Computed values

We ran G0W0@ωB97X-D3(BJ)//ωB97X-D3(BJ) on gaseous CHI3 (name: triiodomethane) and found that its binding energy of occupied level 7 (counted from the highest, with levels of like energy grouped) is 19.4 eV.
We ran RPBE//rev-vdW-DF2 on the reaction CpH* → (Cp)* + H* on Ni-terminated δ-Ni2Si(100) (axes b < a < c) precovered with 15.3 Si per nm² (in-plane cell area 1.05 nm²) (remark: not checked against measurements; the surface itself rearranges) and found that its reaction energy (each species adsorbed separately) is 0.32 eV.
When gaseous GaMe2(NMe3) (name: dimethyl(trimethylamine)gallium) is calculated with CCSD(T)//ωB97X-D3(BJ) (remark: not checked against measurements), the vertical ionization energy is 5.81 eV, the adiabatic ionization energy is 4.72 eV, the adiabatic electron affinity is 0.45 eV and the anion vertical detachment energy is 1.00 eV.
We ran DFT-HSE06 on an added F atom (bonded to 2 In at 2.25 to 2.37 Å with an angle of 102°; 1.9 Å into the amorphous InGaZnO4 from the interface) at an O vacancy with added F (charge +1; 1.9 Å into the amorphous InGaZnO4 from the interface) in a stack of model 2 of the amorphous SiO2/amorphous InGaZnO4 heterostructure (remark: one small model of the interface) and found that its intrinsic-atomic-orbital (IAO) charge of F (ground state) is -0.60 e.
We ran ωB97M-V/C-PCM//B3LYP-D4 on the hydrolysis of the Si–H bond of the silicon cluster model SiH(SiH3)(OH)-H in water (associative route in pure H₂O, 3 explicit waters in addition to the reactants) (remark: this method missed its lab check; the change with temperature is unreliable) and found that its log10 of the Eyring rate per bond in s⁻¹ (80 °C, in pure water) is -4.5 and its log10 of the Eyring rate per bond in s⁻¹ (160 °C, in pure water) is -2.9.
When O diffusion along the Σ11 [1-10] symmetric tilt boundary with a (113) boundary plane in fcc Au is calculated with RPBE (remark: the same calculation in r2SCAN missed its lab check), the segregation energy from its most stable site in bulk Au (negative if bound) is -0.20 eV.
We ran r²SCAN on HSE06 geometries on the Ti–O complex (Ti_Ga–O_i) in β-Ga2O3 (charge 0, spin 1/2, on the Ga site with 6 O at a mean 2.00 Å, about C1 symmetry, nucleus: Ga with 5 O at 1.85 to 2.01 Å, 2.01 Å from the atom with the most spin) (remark: this charge is never the stable one) and found that its quadrupole coupling eQVzz/h of ⁶⁹Ga is 20.9 MHz and its net spin on the atom (in its Voronoi cell) is -0.009 electrons.
We ran transition-state theory with Eckart tunneling on r²SCAN-D4//ωB97X-D3(BJ) on the gas-phase protolysis SiCl(OH)3 + H2O → Si(OH)4 + HCl (remark: the same calculation in ωB97M-V missed its lab check on rates; part of the path wasn't followed, so the barrier may be higher) and found that its log10 of the rate constant in cm³ molecule⁻¹ s⁻¹ (100 °C, high-pressure limit) is -21.1, its log10 of the rate constant in cm³ molecule⁻¹ s⁻¹ (200 °C, high-pressure limit) is -19.6, its log10 of the rate constant in cm³ molecule⁻¹ s⁻¹ (300 °C, high-pressure limit) is -18.7 and its log10 of the rate constant in cm³ molecule⁻¹ s⁻¹ (400 °C, high-pressure limit) is -18.0.